crystal	case	theory	remark	gallium-71 quadrupolar coupling C_Q [MHz]
InGaZnO4 in the amorphous state	Ga atom (bonded to 4 O; 3.38 Å from the defect) at interstitial H (charge -1; as a hydroxyl; nearest metals Zn at 2.4 Å, Zn at 2.6 Å, In at 2.8 Å, In at 2.8 Å and In at 2.9 Å)	LAK on r²SCAN geometries	such values missed their lab check; a learned potential made the glass; it may ionize in a larger cell; metals trap two of the electrons, and in HSE06 such forms are almost never as stable as charge +1	10.7